Computed values

Crystal  Symmetry  System  Theory  Result
PbBrCl3  P-1  -  r²SCAN+rVV10  mass density 4.67 g/cm3; E$_{coh}$ per atom 2.60 eV atom⁻¹
yttrium gallium iodide (YGaI)  P$\bar{3}$m1, No. 164  -  r²SCAN+rVV10  mass density 5.53 g/cm3; E$_{coh}$ per atom 4.17 eV atom⁻¹; DOS(E$_{F}$) 0.209 per eV per atom
vanadium zinc carbide (V$_{2}$ZnC)  R$\bar{3}$m, No. 166  -  DFT-r2SCAN  mass density 6.33 g/cm3; energy relative to competing phases 26 meV/atom; E$_{coh}$ per atom 5.02 eV atom⁻¹; DOS(E$_{F}$) 0.54 per eV per atom
Ge$_{3}$Ni$_{4}$P$_{9}$  P1, No. 1  no spin  DFT-r2SCAN  mass density 4.92 g/cm3; E$_{coh}$ per atom 4.07 eV atom⁻¹; DOS(E$_{F}$) 0.302 per eV per atom
PbPtF4  I4/mcm  -  r²SCAN+rVV10  mass density 8.45 g/cm3; E$_{coh}$ per atom 4.01 eV atom⁻¹
AlCNSi  P3m1, No. 156  -  DFT-r2SCAN  mass density 3.24 g/cm3; E$_{coh}$ per atom 6.10 eV atom⁻¹; DOS(E$_{F}$) 0.024 per eV per atom
K2Na2BeP2  R-3m  -  DFT-r2SCAN  mass density 1.65 g/cm3; energy relative to competing phases 27 meV/atom; E$_{coh}$ per atom 2.55 eV atom⁻¹
magnesium palladium gallium boride (MgPd$_{6}$GaB)  F$\bar{4}$3m, No. 216  -  DFT-r2SCAN  mass density 9.60 g/cm3; E$_{coh}$ per atom 4.47 eV atom⁻¹; DOS(E$_{F}$) 0.115 per eV per atom